When CsBaCO3F (space group P-6m2, no. 187) is calculated with LDA (remark: doubtful: it includes the strain energy of another functional's geometry), the heat of formation is -2.7 eV per atom.
We ran r2SCAN on Mo4Pt3Ag (space group Cmm2) and found that its heat of formation is -0.1 eV per atom.
When V2S5 (space group P21/m, no. 11) is calculated with PET-MAD-S 1.6+D3(BJ) (machine-learned potential), the lowest Γ-point phonon frequency excluding acoustic modes (imaginary reported as negative) is 40.45 cm-1.
When Ga2TeS (space group P63mc, no. 186) (at 2 GPa) is calculated with HSE06+D3, the length of lattice vector a is 3.798 Å, the c is 15.85 Å, the crystal density is 5.015 g/cm³, the mean nearest-neighbour distance is 2.450 Å, the smallest first-neighbour distance of sulfur is 2.395 Å and the longest S bond length in the first coordination shell is 2.395 Å.
When Cs3Ag3P2 (space group R-3m, no. 166) is calculated with PBEsol (remark: doubtful), the effective mass of electrons is 0.31 m_0.
We ran r²SCAN+D3(BJ) on RbHgBiF6 (space group P312, no. 149) and found that its relative permittivity εr (electronic contribution, averaged over directions) is 2.367, its directionally averaged long-wavelength refractive index is 1.538 and its linear birefringence (e-ray index minus o-ray index) is -0.163.
When CdZn2In2O6 (space group R3m) is calculated with SevenNet-0 (machine-learned potential), the average volume per atom is 14 Å³ per atom.
When Sr2Si3Al5 (space group P-4m2, no. 115) is calculated with HSE06, the computed VBM–CBM gap is 0.0 eV.
When Al3P2Sb (space group I-4m2, no. 119) is calculated with PET-OMat-S (machine-learned potential), the lowest Γ-point phonon frequency excluding acoustic modes (imaginary reported as negative) is 79.67 cm-1, the directionally averaged lattice thermal conductivity κL at room temperature is 24.21 W m⁻¹ K⁻¹, the κL perpendicular to c at room temperature is 28.62 W m⁻¹ K⁻¹ and the directionally averaged lattice thermal conductivity at room temperature without isotope scattering is 24.47 W m⁻¹ K⁻¹.
When CaNiGeH (space group P4/nmm, no. 129) is calculated with SCAN (remark: doubtful: it includes the strain energy of another functional's geometry), the heat of formation is -0.6 eV per atom.
When HgZn3S3Se (space group R3m) is calculated with BEEF-vdW, the heat of formation is -0.6 eV per atom.
When Sr5Ga (space group P4/mmm, no. 123) is calculated with PBEsol, the single-crystal elastic constant C33 is 25.91 GPa, the single-crystal elastic constant C44 is 11.55 GPa, the Drude ħω_p (rms average over x, y and z) is 2.055 eV, the Drude plasma frequency for light polarized in the basal plane is 2.316 eV, the c-axis unscreened plasma energy is 1.393 eV and the bulk resistivity × MFP, directional mean is 38.87 10⁻¹⁶ Ω m².
We ran PBEsol on Ti4TaV3Mn2 (space group Amm2) (remark: doubtful: the cell and its end members may not have kept one structure) and found that its Ti2V2Mn–Ti2Ta2Mn mixing energy (I4/mmm endmembers as reference) is 24.15 meV/atom.
We ran MACE-MPA-0 (machine-learned potential) on RhNiMg2 (space group P4/mmm, no. 123) and found that its average volume per atom is 15 Å³ per atom.
When Hf2NbMo3 (space group R-3m, no. 166) is calculated with PET-OMAD-S (machine-learned potential), the bulk elastic modulus is 170 GPa.
We ran RPA@r²SCAN on Nb2MoZn (space group P4/mmm, no. 123) and found that its heat of formation is -0.1 eV per atom.